DFT results

PdAuSn8 (C222), +3% uniaxial strain along [010]
functional: MACE-MPA-0 (machine-learned potential)
elastic strain energy: 2.897 meV per atom
applied uniaxial stress (σ > 0 for tension): 1.224 GPa

Sb4Se3SI4 (Pm), -1% uniaxial strain along [100]
functional: DFT (r2SCAN)
remark: doubtful: it includes the strain energy of another functional's geometry
elastic strain energy: 2.559 meV per atom

Hf4CN3 (#47), +2.4% uniaxial strain along [001]
functional: SevenNet-l3i5 (machine-learned potential)
elastic strain energy: 6.458 meV per atom
applied uniaxial stress (σ > 0 for tension): 7.227 GPa

ordered Nb0.8Ta0.2N (#187), +2% uniaxial strain along [0001], other dimensions held
functional: PET-OMAD-S (machine-learned potential)
elastic strain energy: 9.122 meV per atom
applied uniaxial stress (σ > 0 for tension): 13.31 GPa

SnSiGe2 (R3m), -0.8% biaxial strain in the (0001) plane
functional: GFN1-xTB (tight binding)
elastic strain energy: 1.334 meV per atom
⟨σ_∥⟩ (tension positive): -0.972 GPa

HfBiCl, ultrathin sheet, +2% biaxial strain in its plane
functional: PW91
remark: doubtful
elastic strain energy: 6.730 meV per atom

Mg2SSe (P-4m2), +2.4% biaxial strain in the (001) plane
functional: PET-OMat-S (machine-learned potential)
elastic strain energy: 3.997 meV per atom
⟨σ_∥⟩ (tension positive): 1.044 GPa

Hf2AuCuSi4 (#115), +0.8% biaxial strain in the (110) plane
functional: PET-MAD-S 1.6 (machine-learned potential)
elastic strain energy: 1.560 meV per atom
⟨σ_∥⟩ (tension positive): 1.971 GPa